Relaxed structures from a DFT study of the aqueous cleavage of the Si-O bond of Si(OSiH3)2(O⁻)-OSiH3 (a cluster model of SiO2 in an alkali) by HF with H3O⁺; 3 further explicit waters, its parts already together

They can include metastable forms and fragments. Learned potentials proposed many of the starting structures.

The reactants' complex (1 F, 19 H, 8 O and 4 Si atoms, singlet), relaxed in B3LYP-D4 in a continuum of water:
32
pbc="F F F"
O 0.3 1.193 1.07
Si -0.58 -0.163 0.905
O -1.961 0.196 0.159
Si -3.06 1.145 -0.616
O -0.886 -0.83 2.351
Si -1.971 -1.616 3.316
O 0.226 -1.265 0
Si 1.268 -2.544 0.213
F 3.304 0.313 -1.393
O 1.491 1.156 -2.655
O -0.271 -0.874 -2.799
O 2.908 0.948 1.179
O 0.2 2.917 -1.097
H -2.766 1.142 -2.069
H -2.996 2.527 -0.089
H -4.404 0.574 -0.375
H -3.29 -0.947 3.232
H -1.46 -1.565 4.704
H -2.097 -3.025 2.875
H 0.525 -3.69 0.786
H 2.363 -2.15 1.129
H 1.802 -2.893 -1.12
H 3.173 0.196 1.732
H 1.031 1.857 -2.111
H 0.82 0.429 -2.773
H 2.467 0.694 -1.97
H -0.269 -1.085 -1.844
H -1.178 -0.589 -2.994
H 1.299 1.104 1.171
H 3.119 0.675 0.254
H 0.226 2.42 -0.248
H 0.666 3.749 -0.923

The products' complex (1 F, 19 H, 8 O and 4 Si atoms, singlet), relaxed in B3LYP-D4 in a continuum of water:
32
pbc="F F F"
O -0.273 2.146 -0.218
Si -0.066 1.201 -1.509
O -1.219 0.094 -1.625
Si -2.676 -0.656 -1.512
O 1.406 0.565 -1.551
Si 2.61 -0.461 -2.004
O 0.3 -1.296 1.127
Si 0.351 -2.751 0.346
F -0.214 2.131 -2.82
O 1.693 2.667 1.382
O -2.511 2.005 1.37
O -1.935 -0.489 2.272
O 2.428 0.15 2.018
H -3.056 -1.144 -2.857
H -2.559 -1.799 -0.58
H -3.694 0.298 -1.013
H 2.995 -1.287 -0.838
H 2.144 -1.33 -3.109
H 3.767 0.349 -2.448
H 1.648 -3.393 0.668
H 0.264 -2.572 -1.125
H -0.767 -3.618 0.794
H -2.212 0.406 1.945
H 0.509 2.377 0.386
H 2.041 1.765 1.62
H 2.427 3.12 0.939
H -1.747 2.121 0.758
H 1.675 -0.398 1.682
H -3.294 2.017 0.798
H -2.671 -1.081 2.052
H -0.564 -0.979 1.527
H 3.202 -0.159 1.523

An intermediate (1 F, 19 H, 8 O and 4 Si atoms, singlet), relaxed in B3LYP-D4 in a continuum of water:
32
pbc="F F F"
O 2.261 -0.294 0.273
Si 0.983 0.131 -0.738
O -0.344 -0.891 -0.825
Si -0.548 -2.325 -1.631
O 1.018 1.501 -1.684
Si 1.447 1.867 -3.23
O 0.241 1.052 0.57
Si -0.162 2.656 0.54
F 1.75 -0.774 -2.032
O -0.25 -0.168 2.75
O -2.549 -1.229 2.425
O -2.798 0.072 0.085
O 1.747 -1.759 2.527
H 0.503 -3.303 -1.265
H -0.574 -2.134 -3.1
H -1.866 -2.847 -1.196
H 1.13 3.301 -3.433
H 2.898 1.66 -3.455
H 0.677 1.061 -4.209
H -0.784 2.93 1.861
H -1.152 2.981 -0.513
H 1.024 3.534 0.397
H 2.937 -0.811 -0.192
H -0.081 0.34 1.865
H -1.167 -0.632 2.672
H 0.494 -0.868 2.787
H -3.196 -0.918 3.078
H -2.787 -0.776 1.571
H -3.432 -0.277 -0.56
H -1.913 -0.186 -0.26
H 2.439 -1.633 3.195
H 2.052 -1.262 1.727

An intermediate (1 F, 19 H, 8 O and 4 Si atoms, singlet), relaxed in B3LYP-D4 in a continuum of water:
32
pbc="F F F"
O 0.531 -0.751 1.154
Si -0.042 0.806 0.896
O 0.984 2.056 0.562
Si 1.738 3.27 1.387
O -1.671 0.99 0.74
Si -2.949 1.172 1.764
O 0.052 0.433 -0.931
Si 1.03 1.249 -2.039
F -0.047 1.146 2.57
O 0.678 -2.814 -2.815
O -1.568 -2.631 0.644
O -1.371 -1.401 -1.785
O 2.18 -2.051 -0.666
H 2.669 2.717 2.4
H 2.501 4.052 0.388
H 0.744 4.147 2.051
H -4.177 1.146 0.935
H -2.998 0.061 2.746
H -2.873 2.465 2.486
H 2.454 1.141 -1.669
H 0.608 2.657 -2.18
H 0.789 0.531 -3.312
H 0.745 -0.942 2.081
H -0.585 -0.356 -1.307
H 1.265 -2.614 -2.042
H 0.563 -3.776 -2.806
H -0.83 -2.056 0.936
H -2.315 -2.384 1.211
H -0.707 -1.983 -2.246
H -1.606 -1.901 -0.963
H 1.597 -1.609 -0.006
H 2.612 -2.77 -0.181
